[transition-state theory on optB88-vdW//r2SCAN+rVV10 (no better than guessing on published processes)] bare Co(0001) versus methylated amorphous SiO2 (a model of SiOCH), with 2.8 Si-CH3 and 1.4 OH per nm², initial uptake of bis(ethylcyclopentadienyl)ruthenium after the inhibitor bis(dimethylamino)dimethylsilane (100 Pa; a layer with a one-molecule gap in each cell wherever it stays, which leaves Co(0001) and SiOCH with none), precursor at 10 Pa (remark: r2SCAN+rVV10 missed its lab check on sticking probabilities; first steps on ideal surfaces, not a film's selectivity; one patch of a glass that a learned potential made; the slab may have a lower form; this approach missed its lab check on selectivity; uptake on Co(0001) may be too high; uptake on SiOCH may be too high): log10 of the uptake rate on Co(0001) over that on SiOCH (250 °C) = 14.1, log10 of the uptake rate on Co(0001) over that on SiOCH (350 °C) = 11.1